Simulation summary

DFT (PBEsol) predicts that a kink in the {100}-microfaceted close-packed step (A step) on the (111) surface of Co [Fm3̄m, No. 225] (Co atom with coordination number 6 (cutoff 2.94 Å) on the unreconstructed (9 7 13) vicinal surface, kink spacing 6.1 Å, terrace width 8.2 Å) has an outward displacement from the bulk position normal to the vicinal surface of -0.13 Å, an average bond length change relative to bulk of -2.9 %, an ε_d − E_F (occupied states only) of -2.03 eV and a local magnetic moment of 1.88 μ_B.